Calculated properties

crystal; system; method; remark; result
gaseous AlH2(NHtBu); name: (tert-butylamido)dihydridoaluminium; r2SCAN-D4//ωB97X-D3(BJ); not checked against measurements; adiabatic ionization energy 8.11 eV
gaseous 1,3-C4F6; name: hexafluoro-1,3-butadiene; ωB97M-V//ωB97X-D3(BJ); -; "adiabatic ionization energy 8.95 eV; adiabatic electron affinity 0.27 eV"
gaseous Ir; name: iridium atom; ωB97M-V//ωB97X-D3(BJ); "not checked against measurements; a ground state's spin is unsure"; adiabatic ionization energy 8.86 eV
gaseous SO(OH)2; name: sulfurous acid; r2SCAN-D4//ωB97X-D3(BJ); -; adiabatic ionization energy 9.99 eV
gaseous AlH2Br; name: bromodihydridoaluminium; r2SCAN-D4//ωB97X-D3(BJ); -; adiabatic ionization energy 10.17 eV
gaseous GaFCl2; name: dichlorofluorogallium; ωB97M-V//ωB97X-D3(BJ); not checked against measurements; "adiabatic ionization energy 11.70 eV; vertical electron affinity 0.47 eV; adiabatic electron affinity 1.89 eV; anion vertical detachment energy 3.23 eV"
gaseous C8H7 (SMILES [CH]=Cc1ccccc1); -; ωB97M-V//ωB97X-D3(BJ); not checked against measurements; adiabatic ionization energy (the cation is rearranged) 6.26 eV
gaseous Cu(NH2)(acac); name: (acetylacetonato)(amido)copper; ωB97M-V//ωB97X-D3(BJ); "not checked against measurements; a ground state's spin is unsure; spin-contaminated"; adiabatic ionization energy 7.97 eV
gaseous Rh(C2Me2)(CO); name: (2-butyne)(carbonyl)rhodium; ωB97M-V//ωB97X-D3(BJ); not checked against measurements; adiabatic ionization energy 6.77 eV
gaseous SiH2Cl2; name: dichlorosilane (DCS); r2SCAN-D4//ωB97X-D3(BJ); -; adiabatic ionization energy 11.02 eV
gaseous TaCl5(PH3); name: pentachloro(phosphine)tantalum; r2SCAN-D4//ωB97X-D3(BJ); "not checked against measurements; DFT may falsely share the charge between the ion's pieces"; adiabatic ionization energy (the cation is in loosely held pieces) 9.14 eV
gaseous GaF2Cl; name: chlorodifluorogallium; PBE0-D3(BJ)//ωB97X-D3(BJ); not checked against measurements; "adiabatic ionization energy 12.15 eV; vertical electron affinity 0.66 eV; adiabatic electron affinity 1.89 eV; anion vertical detachment energy 3.23 eV"